Simulation summary

1. MoCl4 adsorbed on Mo(110): RPBE//rev-vdW-DF2 (remark: the same calculation in rev-vdW-DF2 missed its lab check on binding energies; some starts fell apart, so it may be short-lived) adsorption Gibbs free energy ΔG$_{ads}$(T, p) at T = 200 °C and p = 10 Pa, harmonic approximation -2.15 eV, adsorption Gibbs free energy ΔG$_{ads}$(T, p) at T = 300 °C and p = 10 Pa, harmonic approximation -1.86 eV, adsorption Gibbs free energy ΔG$_{ads}$(T, p) at T = 400 °C and p = 10 Pa, harmonic approximation -1.58 eV
2. SiF$_{3}$I on Si-terminated tetragonal MoSi$_{2}$(112): r2SCAN+rVV10//rev-vdW-DF2 (remark: the same calculation in rev-vdW-DF2 missed its lab check on binding energies) adsorption Gibbs free energy ΔG$_{ads}$(T, p) at T = 200 °C and p = 10 Pa, harmonic approximation 0.82 eV, adsorption Gibbs free energy ΔG$_{ads}$(T, p) at T = 300 °C and p = 10 Pa, harmonic approximation 1.06 eV, adsorption Gibbs free energy ΔG$_{ads}$(T, p) at T = 400 °C and p = 10 Pa, harmonic approximation 1.30 eV
3. BH$_{3}$ adsorbate on Ru(10$\bar{1}$1): RPBE//rev-vdW-DF2 (remark: the same calculation in rev-vdW-DF2 missed its lab check on binding energies) adsorption Gibbs free energy ΔG$_{ads}$(T, p) at T = 200 °C and p = 10 Pa, harmonic approximation -1.25 eV, adsorption Gibbs free energy ΔG$_{ads}$(T, p) at T = 300 °C and p = 10 Pa, harmonic approximation -1.00 eV, adsorption Gibbs free energy ΔG$_{ads}$(T, p) at T = 400 °C and p = 10 Pa, harmonic approximation -0.75 eV
4. surface-bound CH$_{3}$CH$_{2}$CH$_{2}$N(CH$_{3}$)CH$_{3}$ on aluminum-terminated θ-CuAl$_{2}$(001): rev-vdW-DF2 (remark: this method missed its lab check on binding energies) adsorption Gibbs free energy ΔG$_{ads}$(T, p) at T = 200 °C and p = 10 Pa, harmonic approximation 0.34 eV, adsorption Gibbs free energy ΔG$_{ads}$(T, p) at T = 300 °C and p = 10 Pa, harmonic approximation 0.61 eV, adsorption Gibbs free energy ΔG$_{ads}$(T, p) at T = 400 °C and p = 10 Pa, harmonic approximation 0.88 eV
5. WO$_{2}$Br$_{2}$ adsorbate on W(110): optB88-vdW//rev-vdW-DF2 (remark: the same calculation in rev-vdW-DF2 missed its lab check on binding energies; a bond is so stretched that an adsorbate may be little more than its pieces) adsorption Gibbs free energy ΔG$_{ads}$(T, p) at T = 200 °C and p = 10 Pa, harmonic approximation -3.23 eV, adsorption Gibbs free energy ΔG$_{ads}$(T, p) at T = 300 °C and p = 10 Pa, harmonic approximation -2.94 eV, adsorption Gibbs free energy ΔG$_{ads}$(T, p) at T = 400 °C and p = 10 Pa, harmonic approximation -2.66 eV
6. SiH3F adsorbed on Si-terminated NbSi2(10-12): rev-vdW-DF2 (remark: this method missed its lab check on binding energies; some starts fell apart, so it may be short-lived) adsorption Gibbs free energy ΔG$_{ads}$(T, p) at T = 200 °C and p = 10 Pa, harmonic approximation 0.22 eV, adsorption Gibbs free energy ΔG$_{ads}$(T, p) at T = 300 °C and p = 10 Pa, harmonic approximation 0.48 eV, adsorption Gibbs free energy ΔG$_{ads}$(T, p) at T = 400 °C and p = 10 Pa, harmonic approximation 0.73 eV
7. SiBr3Cl adsorbed on Si-terminated C54-TiSi2(111): optB88-vdW//rev-vdW-DF2 (remark: the same calculation in rev-vdW-DF2 missed its lab check on binding energies) adsorption Gibbs free energy ΔG$_{ads}$(T, p) at T = 200 °C and p = 10 Pa, harmonic approximation 0.72 eV, adsorption Gibbs free energy ΔG$_{ads}$(T, p) at T = 300 °C and p = 10 Pa, harmonic approximation 0.98 eV, adsorption Gibbs free energy ΔG$_{ads}$(T, p) at T = 400 °C and p = 10 Pa, harmonic approximation 1.23 eV
8. cyclo[CH2CH2CH2CH2CH2] adsorbed on Rh(111): rev-vdW-DF2 (remark: this method missed its lab check on binding energies) adsorption Gibbs free energy ΔG$_{ads}$(T, p) at T = 200 °C and p = 10 Pa, harmonic approximation 0.50 eV, adsorption Gibbs free energy ΔG$_{ads}$(T, p) at T = 300 °C and p = 10 Pa, harmonic approximation 0.74 eV, adsorption Gibbs free energy ΔG$_{ads}$(T, p) at T = 400 °C and p = 10 Pa, harmonic approximation 0.98 eV
9. atomic I adsorbed on N-terminated ε-TaN(10-11): optB88-vdW//rev-vdW-DF2 (remark: the same calculation in rev-vdW-DF2 missed its lab check on binding energies) adsorption Gibbs free energy ΔG$_{ads}$(T, p) at T = 200 °C and p = 10 Pa, harmonic approximation -2.83 eV, adsorption Gibbs free energy ΔG$_{ads}$(T, p) at T = 300 °C and p = 10 Pa, harmonic approximation -2.62 eV, adsorption Gibbs free energy ΔG$_{ads}$(T, p) at T = 400 °C and p = 10 Pa, harmonic approximation -2.42 eV
10. SiI$_{2}$* on Si-terminated PtSi(011) (setting with b < a < c): RPBE//rev-vdW-DF2 (remark: the same calculation in rev-vdW-DF2 missed its lab check on binding energies) adsorption Gibbs free energy ΔG$_{ads}$(T, p) at T = 200 °C and p = 10 Pa, harmonic approximation 0.01 eV, adsorption Gibbs free energy ΔG$_{ads}$(T, p) at T = 300 °C and p = 10 Pa, harmonic approximation 0.28 eV, adsorption Gibbs free energy ΔG$_{ads}$(T, p) at T = 400 °C and p = 10 Pa, harmonic approximation 0.55 eV
11. IrF3 adsorbed on Ir(211): r2SCAN+rVV10//rev-vdW-DF2 (remark: the same calculation in rev-vdW-DF2 missed its lab check on binding energies; some starts fell apart, so it may be short-lived) adsorption Gibbs free energy ΔG$_{ads}$(T, p) at T = 200 °C and p = 10 Pa, harmonic approximation -3.45 eV, adsorption Gibbs free energy ΔG$_{ads}$(T, p) at T = 300 °C and p = 10 Pa, harmonic approximation -3.17 eV, adsorption Gibbs free energy ΔG$_{ads}$(T, p) at T = 400 °C and p = 10 Pa, harmonic approximation -2.88 eV
12. SiI$_{3}$CH$_{3}$ adsorbate on Cu(111): rev-vdW-DF2 (remark: this method missed its lab check on binding energies) adsorption Gibbs free energy ΔG$_{ads}$(T, p) at T = 200 °C and p = 10 Pa, harmonic approximation 0.44 eV, adsorption Gibbs free energy ΔG$_{ads}$(T, p) at T = 300 °C and p = 10 Pa, harmonic approximation 0.70 eV, adsorption Gibbs free energy ΔG$_{ads}$(T, p) at T = 400 °C and p = 10 Pa, harmonic approximation 0.96 eV
13. CH3Cl adsorbed on Si-terminated Mo5Si3(110): r2SCAN+rVV10//rev-vdW-DF2 (remark: the same calculation in rev-vdW-DF2 missed its lab check on binding energies) adsorption Gibbs free energy ΔG$_{ads}$(T, p) at T = 200 °C and p = 10 Pa, harmonic approximation 0.62 eV, adsorption Gibbs free energy ΔG$_{ads}$(T, p) at T = 300 °C and p = 10 Pa, harmonic approximation 0.84 eV, adsorption Gibbs free energy ΔG$_{ads}$(T, p) at T = 400 °C and p = 10 Pa, harmonic approximation 1.07 eV
14. IrCp(CO)2 adsorbed on Al/Ir-terminated IrAl(110): rev-vdW-DF2 (remark: this method missed its lab check on binding energies) adsorption Gibbs free energy ΔG$_{ads}$(T, p) at T = 200 °C and p = 10 Pa, harmonic approximation -1.39 eV, adsorption Gibbs free energy ΔG$_{ads}$(T, p) at T = 300 °C and p = 10 Pa, harmonic approximation -1.09 eV, adsorption Gibbs free energy ΔG$_{ads}$(T, p) at T = 400 °C and p = 10 Pa, harmonic approximation -0.79 eV